## Ag2ZnGa in Fm-3m
r2SCAN results
CIELAB lightness L*: 88
a*: 1
b* value: -2
CIE 1976 a,b chroma: 3

## BaMg2In2 in P4/mmm
r2SCAN results
CIELAB lightness L*: 82
a*: 5
b* value: 12
CIE 1976 a,b chroma: 13